[LAK on r2SCAN geometries] low-density a-InGaZnO4 model with ρ = 5.24 g·cm⁻³, H atom (of a hydroxyl; nearest O at 0.982 and 2.01 Å; its O has Ga at 1.86 Å (which has 4 O), Zn at 1.92 Å (4 O)) at interstitial H (charge +1; as a hydroxyl; nearest metals Ga at 2.4 Å, Zn at 2.4 Å, In at 3.1 Å, Ga at 3.3 Å and Ga at 3.3 Å) (remark: such values missed their lab check, which had only other elements; a learned potential made the glass): C_Q(²H) = 0.243 MHz, EFG tensor asymmetry = 0.10